DFT results

Al4 As2 Ga1 In1 Sb4 (Cm) by PBEsol+D3 (remark: doubtful: it includes the strain energy of another functional's geometry) => alloy formation enthalpy from the Cm parent compounds InGaAl4Sb6 and InGaAl4As6 27.86 meV atom⁻¹